r2SCAN gives Rh$_{4}$Sb (space group I4/m, tetragonal) a mean Bader basin volume (Rh) of 14.7 Å³ and a mean Bader basin volume (Sb) of 15.4 Å³.
r2SCAN predicts that W2Ir5Pd (space group Amm2) has a mean Bader basin volume (W) of 12.3 Å³, a mean Bader basin volume (Ir) of 15.6 Å³ and a mean Bader basin volume (Pd) of 13.5 Å³.
r2SCAN predicts that LaMgB12 (space group P4/mmm) has a mean Bader basin volume (La) of 19.7 Å³, a mean Bader basin volume (Mg) of 6.9 Å³ and a mean Bader basin volume (B) of 9.5 Å³.
r2SCAN gives FePd$_{2}$Ti (space group P4/mmm, tetragonal) a mean Bader basin volume (Ti) of 9.7 Å³, a mean Bader basin volume (Fe) of 12.5 Å³ and a mean Bader basin volume (Pd) of 17.4 Å³.
r2SCAN+rVV10 predicts that GaSbSr (space group Pnma, orthorhombic) has a mean Bader basin volume (Sr) of 20.7 Å³, a mean Bader basin volume (Ga) of 24.2 Å³ and a mean Bader basin volume (Sb) of 45.5 Å³.
r2SCAN+rVV10 predicts that Ta3TeI4Br3 (space group P3m1) has a mean Bader basin volume (Ta) of 15.3 Å³, a mean Bader basin volume (Te) of 34.3 Å³, a mean Bader basin volume (I) of 38.8 Å³ and a mean Bader basin volume (Br) of 31.7 Å³.
r2SCAN+rVV10 gives BaMnSrTe$_{3}$ (space group Pnma, orthorhombic) a mean Bader basin volume (Ba) of 29.1 Å³, a mean Bader basin volume (Sr) of 21.1 Å³, a mean Bader basin volume (Mn) of 16.1 Å³ and a mean Bader basin volume (Te) of 47.3 Å³.
r2SCAN predicts that Sc3Ag4Al4 (space group Immm) has a mean Bader basin volume (Sc) of 12.1 Å³, a mean Bader basin volume (Ag) of 24.6 Å³ and a mean Bader basin volume (Al) of 16.8 Å³.
r2SCAN+U predicts that NiO$_{4}$SiZn (space group Cmcm, orthorhombic) has a mean Bader basin volume (Zn) of 9.8 Å³, a mean Bader basin volume (Ni) of 8.8 Å³, a mean Bader basin volume (Si) of 2.8 Å³ and a mean Bader basin volume (O) of 12.4 Å³.
r2SCAN gives BHf$_{2}$Ir$_{4}$Ni$_{2}$ (space group I4/mmm, tetragonal) a mean Bader basin volume (Hf) of 11.6 Å³, a mean Bader basin volume (Ni) of 11.3 Å³, a mean Bader basin volume (Ir) of 18.1 Å³ and a mean Bader basin volume (B) of 5.6 Å³.
r2SCAN gives AgLaMg$_{2}$ (space group Cmcm, orthorhombic) a mean Bader basin volume (La) of 28.4 Å³, a mean Bader basin volume (Mg) of 14.6 Å³ and a mean Bader basin volume (Ag) of 43.8 Å³.
r2SCAN gives Mg2Pt3Zn4 (space group C2/m) a mean Bader basin volume (Mg) of 5.2 Å³, a mean Bader basin volume (Pt) of 22.8 Å³ and a mean Bader basin volume (Zn) of 13.6 Å³.
r2SCAN gives Al$_{2}$Ca$_{2}$O$_{9}$Sn$_{2}$ (space group Pbcn, orthorhombic) a mean Bader basin volume (Ca) of 11.6 Å³, a mean Bader basin volume (Al) of 3.5 Å³, a mean Bader basin volume (Sn) of 10.2 Å³ and a mean Bader basin volume (O) of 14.9 Å³.
r2SCAN predicts that La6Ti2O5S8 (space group P21/m) has a mean Bader basin volume (La) of 19.9 Å³, a mean Bader basin volume (Ti) of 7.5 Å³, a mean Bader basin volume (O) of 13.2 Å³ and a mean Bader basin volume (S) of 27.3 Å³.
r2SCAN predicts that HfV$_{2}$ (space group I4/mmm, tetragonal) has a mean Bader basin volume (Hf) of 18.1 Å³ and a mean Bader basin volume (V) of 16.9 Å³.
r2SCAN predicts that CrCs$_{2}$H$_{6}$Li (space group P-3m1, trigonal) has a mean Bader basin volume (Cs) of 38.9 Å³, a mean Bader basin volume (Li) of 3.5 Å³, a mean Bader basin volume (Cr) of 11.2 Å³ and a mean Bader basin volume (H) of 12.9 Å³.
r2SCAN+U+rVV10 gives Au$_{2}$Cl$_{8}$Mn (space group C2/c, monoclinic) a mean Bader basin volume (Mn) of 11.3 Å³, a mean Bader basin volume (Au) of 19.4 Å³ and a mean Bader basin volume (Cl) of 28.3 Å³.
r2SCAN+rVV10 predicts that BC9N2Br2Cl5F2 (space group P-1) has a mean Bader basin volume (B) of 1.2 Å³, a mean Bader basin volume (C) of 8.7 Å³, a mean Bader basin volume (N) of 11.6 Å³, a mean Bader basin volume (Br) of 32.6 Å³, a mean Bader basin volume (Cl) of 27.8 Å³ and a mean Bader basin volume (F) of 16.3 Å³.
r2SCAN gives Mg$_{5}$Zn$_{3}$ (space group I4/mcm, tetragonal) a mean Bader basin volume (Mg) of 8.4 Å³ and a mean Bader basin volume (Zn) of 37.5 Å³.
r2SCAN predicts that AlCu (space group P4/nmm, tetragonal) has a mean Bader basin volume (Cu) of 16.8 Å³ and a mean Bader basin volume (Al) of 9.7 Å³.
r2SCAN predicts that Ca$_{3}$Cl$_{2}$GeO$_{4}$ (space group Pnma, orthorhombic) has a mean Bader basin volume (Ca) of 12.7 Å³, a mean Bader basin volume (Ge) of 8.3 Å³, a mean Bader basin volume (O) of 16.4 Å³ and a mean Bader basin volume (Cl) of 30.0 Å³.
r2SCAN gives CrMn$_{2}$Na$_{3}$Se$_{6}$ (space group C2/m, monoclinic) a mean Bader basin volume (Na) of 9.5 Å³, a mean Bader basin volume (Mn) of 11.4 Å³, a mean Bader basin volume (Cr) of 10.7 Å³ and a mean Bader basin volume (Se) of 32.0 Å³.
r2SCAN gives BaMgIn (space group Pnma) a mean Bader basin volume (Ba) of 31.9 Å³, a mean Bader basin volume (Mg) of 13.9 Å³ and a mean Bader basin volume (In) of 54.6 Å³.
r2SCAN predicts that trigonal kalsilite (AlKO$_{4}$Si) has a mean Bader basin volume (K) of 19.7 Å³, a mean Bader basin volume (Al) of 3.5 Å³, a mean Bader basin volume (Si) of 2.7 Å³ and a mean Bader basin volume (O) of 18.1 Å³.